DFT results

HfRh₂Pt [P4/mmm] by DFT-r2SCAN → N(EF) 0.57 per eV per atom
ScInSn [Cmcm] by DFT-r2SCAN → volume-normalised absorption cross-section of a small spherical particle in water over 400–700 nm 13 μm²/μm³, volume-normalised absorption cross-section of a small spherical particle in water over 700–1350 nm 4.7 μm²/μm³
Sc₄AsP₂ [Cmcm] by DFT-r2SCAN → 3p orbital population per P atom (occupied states) 4.1, occupied P 3p band center relative to the Fermi level -3.43 eV
Cs₂Cu₂HgCl₆ [C2/m] by DFT-HSE06 → theoretical band gap 1.29 eV
UV₂O₆ [P4₂/mnm] by DFT-HSE06 → theoretical minimum direct band gap 1.87 eV
Ba₂UO₂(PO₄)₂ [P1̄] by DFT-HSE06 → theoretical minimum direct band gap 4.23 eV, theoretical band gap with SOC 3.99 eV, theoretical min. direct gap (incl. SOC) 4.00 eV
La₄Co₂Ag [Cmcm] by DFT-r2SCAN → volume-normalised absorption cross-section of a small spherical particle in water over 400–700 nm 18 μm²/μm³, volume-normalised absorption cross-section of a small spherical particle in water over 700–1350 nm 4.4 μm²/μm³
Sr₂Ir₃ZnSb₄ [P4̄m2] by DFT-r2SCAN → ρ_calc 9.55 g/cm^3